DFT results

compound & symmetry & theory & formation energy [eV per atom] & expt. \\
\hline
orthorhombic Co2TaTe2 & Pbam & r2SCAN+rVV10 & -0.25 & - \\
orthorhombic Hf2TiN & Immm & r2SCAN+rVV10 & -1.08 & - \\
monoclinic ordered In0.125Ga0.875N & Cm & r2SCAN+rVV10 & -0.61 & - \\
alpha-MnAs & P6_3/mmc & DFT-r2SCAN & -0.45 & formation enthalpy -57 kJ/mol (hexagonal, 298 K) \\
orthorhombic NdCr2B6 & Immm & DFT-r2SCAN & -0.52 & - \\
hexagonal Sm5Si3C & P6_3/mcm & DFT-r2SCAN & -0.64 & - \\
orthorhombic HgSnBi2 & Pmmn & r2SCAN+rVV10 & 0.10 & - \\
monoclinic Nb10C7 & C2/m & r2SCAN+rVV10 & -0.63 & - \\
orthorhombic Ba3Ga2N4 & Pnna & DFT-r2SCAN & -0.72 & - \\
α-GeSe & - & r2SCAN+D4 & -0.22 & formation enthalpy -50.3 kJ/mol (298.15 K, fluorine combustion calorimetry) \\
HoFeCo & Imma & DFT-r2SCAN & -0.14 & - \\
triclinic Pb8Ge7VF48 & P-1 & DFT-r2SCAN & -2.71 & - \\
MAB phase Mn2AlB2 & - & DFT-r2SCAN & -0.40 & - \\
antiperovskite MgCo3C & Pm-3m & DFT-r2SCAN & 0.05 & - \\
tetragonal TiPt2Cu & P4/mmm & r2SCAN+rVV10 & -0.68 & - \\
Cu15CdGa4 & P4/mmm & DFT-r2SCAN & -0.06 & - \\